* YInSeS (space group R3m): r2SCAN+rVV10 electron effective mass m* 0.82 m_0
* K3MnH5 (space group I4/mcm): r²SCAN electron effective mass m* 4.30 m_0
* Na6CaI8 (space group Fm-3m): r2SCAN+rVV10 electron effective mass m* 0.29 m_0
* PbAlSbO6 (space group P-31c): r²SCAN electron effective mass m* 0.20 m_0